Computed values

## InGaZnO4 (amorphous), In atom (bonded to 6 O at 2.07 to 2.28 Å), no defects, quench #6
LAK on r2SCAN geometries results
remark: such values missed their lab check, which had only other elements; a learned potential made the glass
¹¹⁵In NQCC (C_Q): 178 MHz